Calculated properties

We ran GFN1-xTB (tight binding) on Al4AsP2Sb [Pmm2, #25] (at 1.5 GPa) and found that its average volume per atom is 21.7 Å³ per atom.